With PBEsol, we obtain for monoclinic Ge4O2SBr2 in C2/m a mean electron effective mass of 0.32 electron masses. Calculations on rhombohedral MgBe2Zn2Te5 in R3m with TASK (remark: doubtful) yield a mean electron effective mass of 0.36 electron masses. With mBEEF, we obtain for Li2SrO2 in P-3m1 a mean electron effective mass of 0.77 electron masses. With r²SCAN+D3(BJ), we obtain for Li2LaAlO4 in I-42m a mean electron effective mass of 1.01 electron masses.